According to r2SCAN+rVV10, RbH2ICl8 (P-1, #2) has an electron effective mass at 4° from [1−10] of 1.9 m_0, an electron effective mass at 15° from [110] of 6.3 m_0 and an electron mass 6° off the c-axis of 12 m_0. According to r2SCAN+rVV10, CsRb2YCl6 (P21/c) has a b-axis electron effective mass of 3.0 m_0, an electron mass 10° off the c-axis of 3.8 m_0 and a CB effective mass me* at 10° from the a* direction of 4.2 m_0. At the r²SCAN level, AgMg3(CO3)4 (C2, #5) shows an effective mass mn* for electrons 3° away from the a axis of 3.3 m_0, an electron m* at 3° relative to the a–b plane normal of 34 m_0 and a b-axis electron effective mass of 34 m_0. At the r²SCAN level, CaGe2O5 (Pbam, #55) shows a b-axis electron effective mass of 0.32 m_0, a me*[001] of 0.33 m_0 and an electron effective mass me* along the a direction of 0.37 m_0. According to r²SCAN, wurtzite LiCl has a conduction-band effective mass parallel to the ab plane of 0.54 m_0 and a me*[001] of 0.53 m_0. According to r²SCAN, BaSnO3 (R-3m, #166) has a conduction-band effective mass parallel to the ab plane of 0.33 m_0 and a me*[001] of 0.37 m_0. In experiments on BaSnO3 (cubic perovskite, Pm-3m), the electron mass is 0.36 m_e (film, 7.6e+20 carriers per cm³, degenerate n-type, raised by nonparabolicity). In experiments on BaSnO3 (phase not stated), the electron mass is 0.19 m_e (film, La-doped, extrapolated to conduction band minimum, IR spectroscopy and ellipsometry). At the r2SCAN+rVV10 level, CaLaAuTe3 (P21/m, #11) shows an effective mass mn* for electrons 5° away from the a axis of 0.24 m_0, a b-axis electron effective mass of 0.33 m_0 and an electron m* at 5° relative to the a–b plane normal of 1.4 m_0. At the r2SCAN+U level, K4Mn2O7 (C2/m, #12) shows a CB effective mass me* at 5° from the a* direction of 5.5 m_0, a b-axis electron effective mass of 8.7 m_0 and an electron mass 5° off the c-axis of 21 m_0. According to r²SCAN, NaBC (P-6m2) has a conduction-band effective mass parallel to the ab plane of 0.27 m_0 and a me*[001] of 0.90 m_0. At the r²SCAN level, LiAgCuF6 (C2/c, #15) shows an electron effective mass at 21° from [101] of 1.2 m_0 and an electron effective mass at 14° from [10−1] of 6.2 m_0. According to r2SCAN+U+rVV10, MnPuCl6 (C2/m, #12) has an electron effective mass along [10−1] of 2.2 m_0. At the r2SCAN+rVV10 level, C2H18N18 (P-1) shows an effective mass mn* for electrons 3° away from the a axis of 4.2 m_0 and a me* at 18° from b of 35 m_0. At the r2SCAN+rVV10 level, RbAg2Br3 (Cmcm, #63) shows a b-axis electron effective mass of 0.32 m_0, an electron effective mass me* along the a direction of 0.36 m_0 and a me*[001] of 0.42 m_0. According to r²SCAN, Na3FeSe3 (P21/c, #14) has a b-axis electron effective mass of 8.0 m_0 and an electron m* at 2° relative to the a–b plane normal of 37 m_0. At the r²SCAN level, FrAsP2O8 (P-3, #147) shows a conduction-band effective mass parallel to the ab plane of 1.2 m_0 and a me*[001] of 1.8 m_0. At the r2SCAN+U level, K2NiF4-type Pr2NiO4 shows a conduction-band effective mass parallel to the ab plane of 0.43 m_0 and a me*[001] of 0.57 m_0.